Computed values

formula	space group	method	remark	calculated E$_g$ [eV]
Sr16Au2Zr3Ti11O48	P1	r2SCANh	-	1.50
rhombohedral As5 O12 Y3	R3	DD-r2SCANH with spin-orbit coupling	-	5.87
hexagonal Al1 In1 O3	P6$_3$/mmc	HSE06	-	4.11
monoclinic In2 O7 Ti2	C2/m	HSE06	-	4.86
hexagonal Ca2 S1 Se1	P$\bar{6}$m2	evGW0	-	4.69
AgAu3Sc2In2O8	C2/m	r2SCAN	-	1.25
tetragonal Bi1 Cl4 Ga1	P$\bar{4}$	HSE06	-	2.44
monoclinic F16 Ge2 Hf1 Mo1 O2 Te3	C2	HSE06	-	2.79
triclinic Cr4 F2 O5	P$\bar{1}$	r2SCAN+U+rVV10	-	2.16
hexagonal Bi1 Cs1 Mg1	P6$_3$/mmc	HSE06	without spin-orbit coupling	0.63
LiNi5Zn2GeAs	R3m	r2SCAN+rVV10	-	0.00
LiCuP2N4	P2221	HSE06	-	3.33